Simulation summary

When hole-type charge carriers in orthorhombic Y₂GeTaN₅ in Cmc2₁ is calculated with r²SCAN+SOC (remark: The undoped crystal's own electrons and holes change the coefficient by 10 μV/K or more up to 10¹⁸ per cm³ at 600 K and up to 10¹⁹ at 900 K, and the second set's often at heavier doping and lower temperature too. Those values, of which some even have their sign reversed, hang on the gap, and on giving electrons and holes the same relaxation time. r2SCAN usually makes a gap too narrow. HSE06 gives these bands a gap of 1.14 eV), the Seebeck coefficient α for a doping density of 1e+18/cm³ at 600 K is 551 μV/K, the Seebeck coefficient α for a doping density of 1e+19/cm³ at 600 K is 396 μV/K, the Seebeck coefficient α for a doping density of 1e+20/cm³ at 600 K is 214 μV/K and the Seebeck coefficient α for a doping density of 1e+21/cm³ at 600 K is 85 μV/K.

When hole-type charge carriers in monoclinic ZnGa₂Se₂S₂ in C2 is calculated with r²SCAN+SOC, the Seebeck coefficient α for a doping density of 1e+18/cm³ at 600 K is 650 μV/K, the Seebeck coefficient α for a doping density of 1e+19/cm³ at 600 K is 454 μV/K, the Seebeck coefficient α for a doping density of 1e+20/cm³ at 600 K is 271 μV/K and the Seebeck coefficient α for a doping density of 1e+21/cm³ at 600 K is 135 μV/K.

When hole-type charge carriers in calcite-type MgCO₃ is calculated with HSE06+SOC, the Seebeck coefficient α for a doping density of 1e+18/cm³ at 600 K is 882 μV/K, the Seebeck coefficient α for a doping density of 1e+19/cm³ at 600 K is 684 μV/K, the Seebeck coefficient α for a doping density of 1e+20/cm³ at 600 K is 485 μV/K and the Seebeck coefficient α for a doping density of 1e+21/cm³ at 600 K is 287 μV/K.

When mobile electrons in tetragonal AlPS₄ in P4̄2c is calculated with HSE06+SOC, the Seebeck coefficient α for a doping density of 1e+18/cm³ at 600 K is -623 μV/K, the Seebeck coefficient α for a doping density of 1e+19/cm³ at 600 K is -425 μV/K, the Seebeck coefficient α for a doping density of 1e+20/cm³ at 600 K is -233 μV/K and the Seebeck coefficient α for a doping density of 1e+21/cm³ at 600 K is -84 μV/K.

We ran HSE06+SOC on holes in vacancy-ordered double perovskite Cs2TeCl6 in Fm-3m and found that its Seebeck coefficient α for a doping density of 1e+18/cm³ at 600 K is 756 μV/K, its Seebeck coefficient α for a doping density of 1e+19/cm³ at 600 K is 557 μV/K, its Seebeck coefficient α for a doping density of 1e+20/cm³ at 600 K is 358 μV/K and its Seebeck coefficient α for a doping density of 1e+21/cm³ at 600 K is 154 μV/K.

When electrons in YGaTe3 in Ama2 is calculated with r²SCAN+SOC (remark: The undoped crystal's own electrons and holes change the coefficient by 10 μV/K or more up to 10¹⁸ per cm³ at 600 K and up to 10¹⁹ at 900 K, and the second set's often at heavier doping and lower temperature too. Those values hang on the gap, and on giving electrons and holes the same relaxation time. r2SCAN usually makes a gap too narrow. HSE06 gives these bands a gap of 0.84 eV), the Seebeck coefficient α for a doping density of 1e+18/cm³ at 600 K is -432 μV/K, the Seebeck coefficient α for a doping density of 1e+19/cm³ at 600 K is -263 μV/K, the Seebeck coefficient α for a doping density of 1e+20/cm³ at 600 K is -122 μV/K and the Seebeck coefficient α for a doping density of 1e+21/cm³ at 600 K is -58 μV/K.

When mobile electrons in orthorhombic Ca₂In₂O₅ in Ima2 is calculated with HSE06+SOC, the Seebeck coefficient α for a doping density of 1e+18/cm³ at 600 K is -452 μV/K, the Seebeck coefficient α for a doping density of 1e+19/cm³ at 600 K is -258 μV/K and the Seebeck coefficient α for a doping density of 1e+20/cm³ at 600 K is -97 μV/K.

When electrons in Li4Be3(PO4)3Cl in P-43n is calculated with r²SCAN+SOC, the Seebeck coefficient α for a doping density of 1e+18/cm³ at 600 K is -508 μV/K, the Seebeck coefficient α for a doping density of 1e+19/cm³ at 600 K is -312 μV/K and the Seebeck coefficient α for a doping density of 1e+20/cm³ at 600 K is -136 μV/K.

When mobile electrons in tetragonal BeCdGe₂P₄ in I4̄ is calculated with r²SCAN+SOC, the Seebeck coefficient α for a doping density of 1e+18/cm³ at 600 K is -554 μV/K, the Seebeck coefficient α for a doping density of 1e+19/cm³ at 600 K is -360 μV/K, the Seebeck coefficient α for a doping density of 1e+20/cm³ at 600 K is -197 μV/K and the Seebeck coefficient α for a doping density of 1e+21/cm³ at 600 K is -109 μV/K.

We ran r²SCAN+SOC on hole-type charge carriers in rhombohedral LaAgTeS in R3̄m and found that its Seebeck coefficient α for a doping density of 1e+18/cm³ at 600 K is 585 μV/K, its Seebeck coefficient α for a doping density of 1e+19/cm³ at 600 K is 388 μV/K, its Seebeck coefficient α for a doping density of 1e+20/cm³ at 600 K is 199 μV/K and its Seebeck coefficient α for a doping density of 1e+21/cm³ at 600 K is 85 μV/K.

When mobile electrons in monoclinic PbSe₃ in P2₁/m is calculated with r²SCAN+SOC (remark: The undoped crystal's own electrons and holes change the coefficient by 10 μV/K or more up to 10¹⁸ per cm³ at 300 K, up to 10¹⁹ at 600 K and up to 10²⁰ at 900 K, and the second set's often at heavier doping and lower temperature too. Those values, of which some even have their sign reversed, hang on the gap, and on giving electrons and holes the same relaxation time. r2SCAN usually makes a gap too narrow. HSE06 gives these bands a gap of 0.39 eV), the Seebeck coefficient α for a doping density of 1e+18/cm³ at 600 K is 64 μV/K, the Seebeck coefficient α for a doping density of 1e+19/cm³ at 600 K is -139 μV/K, the Seebeck coefficient α for a doping density of 1e+20/cm³ at 600 K is -161 μV/K and the Seebeck coefficient α for a doping density of 1e+21/cm³ at 600 K is -83 μV/K.

When hole-type charge carriers in hexagonal YbMgGa₄ in P6̄m2 is calculated with r²SCAN+SOC (remark: The undoped crystal's own electrons and holes change the coefficient by 10 μV/K or more up to 10²¹ per cm³ at 300 K, up to 10²¹ at 600 K and up to 10²¹ at 900 K, and the second set's often at heavier doping and lower temperature too. Those values, of which some even have their sign reversed, hang on the overlap, and on giving electrons and holes the same relaxation time. r2SCAN can close a real gap. HSE06 gives these bands no gap), the Seebeck coefficient α for a doping density of 1e+18/cm³ at 600 K is -54 μV/K, the Seebeck coefficient α for a doping density of 1e+19/cm³ at 600 K is -54 μV/K, the Seebeck coefficient α for a doping density of 1e+20/cm³ at 600 K is -55 μV/K and the Seebeck coefficient α for a doping density of 1e+21/cm³ at 600 K is -60 μV/K.

We ran HSE06+SOC on mobile electrons in 6H-perovskite Ba₃MgSb₂O₉ and found that its Seebeck coefficient α for a doping density of 1e+18/cm³ at 600 K is -465 μV/K, its Seebeck coefficient α for a doping density of 1e+19/cm³ at 600 K is -271 μV/K and its Seebeck coefficient α for a doping density of 1e+20/cm³ at 600 K is -106 μV/K.

We ran r²SCAN+SOC on hole-type charge carriers in cubic BaPtGe in P2₁3 (remark: The undoped crystal's own electrons and holes change the coefficient by 10 μV/K or more up to 10²¹ per cm³ at 300 K, up to 10²¹ at 600 K and up to 10²¹ at 900 K, and the second set's often at heavier doping and lower temperature too. Those values hang on the overlap, and on giving electrons and holes the same relaxation time. HSE06 gives these bands no gap) and found that its Seebeck coefficient α for a doping density of 1e+18/cm³ at 600 K is 11 μV/K, its Seebeck coefficient α for a doping density of 1e+19/cm³ at 600 K is 11 μV/K, its Seebeck coefficient α for a doping density of 1e+20/cm³ at 600 K is 11 μV/K and its Seebeck coefficient α for a doping density of 1e+21/cm³ at 600 K is 12 μV/K.

We ran HSE06+SOC on mobile electrons in arsenopyrite-type RuSbTe and found that its Seebeck coefficient α for a doping density of 1e+18/cm³ at 600 K is -763 μV/K, its Seebeck coefficient α for a doping density of 1e+19/cm³ at 600 K is -565 μV/K, its Seebeck coefficient α for a doping density of 1e+20/cm³ at 600 K is -367 μV/K and its Seebeck coefficient α for a doping density of 1e+21/cm³ at 600 K is -176 μV/K.

We ran HSE06+SOC on mobile electrons in hexagonal W₃MoSe₄S₄ in P6̄m2 and found that its Seebeck coefficient α for a doping density of 1e+18/cm³ at 600 K is -558 μV/K, its Seebeck coefficient α for a doping density of 1e+19/cm³ at 600 K is -360 μV/K, its Seebeck coefficient α for a doping density of 1e+20/cm³ at 600 K is -168 μV/K and its Seebeck coefficient α for a doping density of 1e+21/cm³ at 600 K is -66 μV/K.

When hole-type charge carriers in cubic CsCdCl₃ is calculated with HSE06+SOC, the Seebeck coefficient α for a doping density of 1e+18/cm³ at 600 K is 710 μV/K, the Seebeck coefficient α for a doping density of 1e+19/cm³ at 600 K is 512 μV/K, the Seebeck coefficient α for a doping density of 1e+20/cm³ at 600 K is 313 μV/K and the Seebeck coefficient α for a doping density of 1e+21/cm³ at 600 K is 119 μV/K.

When holes in PbZrO3 in R-3 is calculated with HSE06+SOC, the Seebeck coefficient α for a doping density of 1e+18/cm³ at 600 K is 578 μV/K, the Seebeck coefficient α for a doping density of 1e+19/cm³ at 600 K is 381 μV/K, the Seebeck coefficient α for a doping density of 1e+20/cm³ at 600 K is 196 μV/K and the Seebeck coefficient α for a doping density of 1e+21/cm³ at 600 K is 67 μV/K.

When electrons in Ag2GaAlO4 in P-3m1 is calculated with r²SCAN+SOC, the Seebeck coefficient α for a doping density of 1e+18/cm³ at 600 K is -486 μV/K, the Seebeck coefficient α for a doping density of 1e+19/cm³ at 600 K is -291 μV/K and the Seebeck coefficient α for a doping density of 1e+20/cm³ at 600 K is -120 μV/K.

When hole-type charge carriers in orthorhombic MgPt₃O₆ in Cmmm is calculated with r²SCAN+SOC (remark: The undoped crystal's own electrons and holes change the coefficient by 10 μV/K or more up to 10¹⁹ per cm³ at 600 K and up to 10²⁰ at 900 K, and the second set's often at heavier doping and lower temperature too. Those values hang on the gap, and on giving electrons and holes the same relaxation time. r2SCAN usually makes a gap too narrow. HSE06 gives these bands a gap of 1.21 eV), the Seebeck coefficient α for a doping density of 1e+18/cm³ at 600 K is 351 μV/K, the Seebeck coefficient α for a doping density of 1e+19/cm³ at 600 K is 430 μV/K, the Seebeck coefficient α for a doping density of 1e+20/cm³ at 600 K is 316 μV/K and the Seebeck coefficient α for a doping density of 1e+21/cm³ at 600 K is 105 μV/K.

We ran HSE06+SOC on hole-type charge carriers in tetragonal Rb₃PdH₅ in P4/mbm and found that its Seebeck coefficient α for a doping density of 1e+18/cm³ at 600 K is 595 μV/K, its Seebeck coefficient α for a doping density of 1e+19/cm³ at 600 K is 397 μV/K, its Seebeck coefficient α for a doping density of 1e+20/cm³ at 600 K is 208 μV/K and its Seebeck coefficient α for a doping density of 1e+21/cm³ at 600 K is 74 μV/K.

When hole-type charge carriers in tetragonal AgCu₂PSe₄ in I4̄2m is calculated with HSE06+SOC, the Seebeck coefficient α for a doping density of 1e+18/cm³ at 600 K is 615 μV/K, the Seebeck coefficient α for a doping density of 1e+19/cm³ at 600 K is 422 μV/K, the Seebeck coefficient α for a doping density of 1e+20/cm³ at 600 K is 256 μV/K and the Seebeck coefficient α for a doping density of 1e+21/cm³ at 600 K is 130 μV/K.

We ran HSE06+SOC on mobile electrons in β-Li₂TiO₃ in C2/c and found that its Seebeck coefficient α for a doping density of 1e+18/cm³ at 600 K is -751 μV/K, its Seebeck coefficient α for a doping density of 1e+19/cm³ at 600 K is -553 μV/K, its Seebeck coefficient α for a doping density of 1e+20/cm³ at 600 K is -356 μV/K and its Seebeck coefficient α for a doping density of 1e+21/cm³ at 600 K is -170 μV/K.

We ran HSE06+SOC on mobile electrons in rhombohedral BaGeF₆ in R3̄m and found that its Seebeck coefficient α for a doping density of 1e+18/cm³ at 600 K is -512 μV/K, its Seebeck coefficient α for a doping density of 1e+19/cm³ at 600 K is -316 μV/K and its Seebeck coefficient α for a doping density of 1e+20/cm³ at 600 K is -138 μV/K.

We ran HSE06+SOC on electrons in BaCdP2O7 in P-1 and found that its Seebeck coefficient α for a doping density of 1e+18/cm³ at 600 K is -511 μV/K, its Seebeck coefficient α for a doping density of 1e+19/cm³ at 600 K is -315 μV/K and its Seebeck coefficient α for a doping density of 1e+20/cm³ at 600 K is -139 μV/K.

When electrons in La2YSbO7 in Imma is calculated with HSE06+SOC, the Seebeck coefficient α for a doping density of 1e+18/cm³ at 600 K is -495 μV/K, the Seebeck coefficient α for a doping density of 1e+19/cm³ at 600 K is -300 μV/K and the Seebeck coefficient α for a doping density of 1e+20/cm³ at 600 K is -127 μV/K.

When mobile electrons in orthorhombic Al₃O₃N in Pnma is calculated with HSE06+SOC, the Seebeck coefficient α for a doping density of 1e+18/cm³ at 600 K is -456 μV/K, the Seebeck coefficient α for a doping density of 1e+19/cm³ at 600 K is -262 μV/K and the Seebeck coefficient α for a doping density of 1e+20/cm³ at 600 K is -99 μV/K.

When mobile electrons in monoclinic Ag₃SiF₇ in Cm is calculated with HSE06+SOC, the Seebeck coefficient α for a doping density of 1e+18/cm³ at 600 K is -520 μV/K, the Seebeck coefficient α for a doping density of 1e+19/cm³ at 600 K is -324 μV/K and the Seebeck coefficient α for a doping density of 1e+20/cm³ at 600 K is -144 μV/K.

When hole-type charge carriers in monoclinic Y₂Ag₂Te₃Se in Cm is calculated with r²SCAN+SOC (remark: The undoped crystal's own electrons and holes change the coefficient by 10 μV/K or more up to 10¹⁸ per cm³ at 900 K, and the second set's often at heavier doping and lower temperature too. Those values hang on the gap, and on giving electrons and holes the same relaxation time. r2SCAN usually makes a gap too narrow. HSE06 gives these bands a gap of 1.23 eV), the Seebeck coefficient α for a doping density of 1e+18/cm³ at 600 K is 472 μV/K, the Seebeck coefficient α for a doping density of 1e+19/cm³ at 600 K is 279 μV/K, the Seebeck coefficient α for a doping density of 1e+20/cm³ at 600 K is 122 μV/K and the Seebeck coefficient α for a doping density of 1e+21/cm³ at 600 K is 74 μV/K.

We ran HSE06+SOC on mobile electrons in hexagonal Ca₃SiO₅ in P6₃mc and found that its Seebeck coefficient α for a doping density of 1e+18/cm³ at 600 K is -491 μV/K, its Seebeck coefficient α for a doping density of 1e+19/cm³ at 600 K is -296 μV/K and its Seebeck coefficient α for a doping density of 1e+20/cm³ at 600 K is -123 μV/K.

We ran HSE06+SOC on mobile electrons in orthorhombic CsLiSO₄ in Pnma and found that its Seebeck coefficient α for a doping density of 1e+18/cm³ at 600 K is -495 μV/K, its Seebeck coefficient α for a doping density of 1e+19/cm³ at 600 K is -299 μV/K and its Seebeck coefficient α for a doping density of 1e+20/cm³ at 600 K is -126 μV/K.

When hole-type charge carriers in monoclinic CaAg₂PdF₆ in C2/m is calculated with HSE06+SOC (remark: The holes are so heavy that they may hop rather than move in bands, which the calculation assumes), the Seebeck coefficient α for a doping density of 1e+18/cm³ at 600 K is 818 μV/K, the Seebeck coefficient α for a doping density of 1e+19/cm³ at 600 K is 619 μV/K, the Seebeck coefficient α for a doping density of 1e+20/cm³ at 600 K is 421 μV/K and the Seebeck coefficient α for a doping density of 1e+21/cm³ at 600 K is 219 μV/K.